Computed values

[SOGGA11-X] Fe₂AsPSe₂ (No. 4) (remark: doubtful: it includes the strain energy of another functional's geometry): energy of mixing from FePSe and FeAsSe in the P21/c structure = 10.36 meV/atom